* dried amorphous SiO2 surface with strained, exposed Si and a free OH density of 1.4 nm⁻², C atom (bonded to 3 H and C; one of 2 alike) of intact adsorbed acetylacetone (enol), coverage 0.69 per nm²: r2SCAN ΔSCF on r2SCAN+rVV10 geometries (remark: not checked against measurements; one small patch, and a learned potential made the glass; the surface is metastable, as it has a lower form; at best metastable, as a reacted form is lower) C 1s XPS chemical shift vs. C bonded to 3 H and one C (1.50 Å bond to its heavy neighbor) in gaseous acetylacetone 0.45 eV, initial-state part of the C 1s shift (relative to C bonded to 3 H and C in gaseous Hacac, 1.50 Å from its heavy neighbour) 1.19 eV, final-state (screening) part of the C 1s shift (relative to C bonded to 3 H and C in gaseous Hacac, 1.50 Å from its heavy neighbour) -0.74 eV
* β-Si3N4 in No. 176, indium-on-silicon substitution: r2SCAN with HSE06 band edges + a polaron self-interaction correction (remark: this method missed its lab check on levels) zero-phonon line (ZPL) for electron capture at q = 0 4.73 eV, structural relaxation energy after a defect of charge 0 captures an electron 0.77 eV, ⟨ħω⟩ (e⁻ capture, initial q = 0) 88 meV, lower bound on the HR factor for electron capture at charge 0 8.8, configuration-coordinate crossing-point barrier for electron capture by the 0 charge state 5.04 eV, emission FWHM at 300 K for electron capture in charge state 0 0.64 eV
* Si, interstitial yttrium, charge +2, spin 1/2, about C3v symmetry, nucleus: Si with 4 Si at 2.31 to 2.35 Å, 4.86 Å from the atom with the most spin: DFT-HSE06 spin density integrated over the atom's Voronoi cell 0.000 electrons, local s-channel spin population (PAW-sphere projection) 0.002 electrons, PAW-sphere p spin population of the atom -0.001 electrons, d-projected spin magnetization within the atom's PAW sphere 0.001 electrons
* single Cu adatom on one pseudomorphic layer of Mo grown on Ru(0001): r2SCAN+rVV10 (remark: this method missed its lab check on metal adatoms; the added element's arrangement is assumed) adatom binding energy relative to the free atom (negative = bound) -3.913 eV
* O-precovered Mo(110) (6.2 O per nm²) with adsorbed HCO, 1.12 nm² cell: RPBE//rev-vdW-DF2 (remark: the same calculation in rev-vdW-DF2 missed its lab check on clean surfaces) formation energy E_f with respect to gaseous CH4, H2O and H2 1.53 eV, E_ads − E_ads(clean surface), positive if weaker 0.57 eV
* Nb4N3 in No. 139: DFT-r2SCAN bulk modulus K 299 GPa
* Al2Y in No. 227, aluminum vacancy: DFT-r2SCAN (remark: not checked against measurements) migration activation volume 3.0 Å³, Vineyard attempt frequency 7.7 THz, magnitude of the imaginary frequency at the saddle point 4.3 THz
* reduced-density amorphous InGaZnO4 (ρ = 4.75 g cm⁻³), O atom (neighbours Ga at 1.83 Å (which has 4 O), Zn at 2.00 Å (4 O), In at 2.06 Å (5 O)), defect-free, quenched sample 7: HSE06 ΔSCF on r2SCAN geometries (remark: not checked against measurements; a learned potential made the glass) ΔE_B(O 1s) with respect to the pristine-film O average 0.16 eV